DFT results

formula & space group & case & method & result \\
\hline
Al$_{4}$BAs$_{4}$Sb & R3m, No. 160 & on the lattice of Ga4BAs4Sb & DFT-r2SCAN & mean distance to the nearest neighbour 2.366 Å; mean distance from the Al site to its 4 nearest neighbours 2.469 Å \\
kesterite SnCu$_{2}$MgSe$_{4}$ & - & +4.5% shear strain between [110] and [001] & DFT-r2SCAN & mean distance to the nearest neighbour 2.454 Å; shortest distance from Cu to its first shell of neighbours 2.408 Å; longest distance from Cu to its first shell of neighbours 2.438 Å \\
MgCN2 & R-3m & +2.25% biaxial strain in the (0001) plane, other dimensions held & DFT-HSE06 & mean distance to the nearest neighbour 1.477 Å; shortest distance from N to its first shell of neighbours 1.224 Å; longest distance from N to its first shell of neighbours 1.224 Å \\
ScAuGe & P63mc & +1% uniaxial strain along [11-20], other dimensions held & DFT-PBEsol & mean distance to the nearest neighbour 2.667 Å; shortest distance from Ge to its first shell of neighbours 2.585 Å; longest distance from Ge to its first shell of neighbours 3.214 Å \\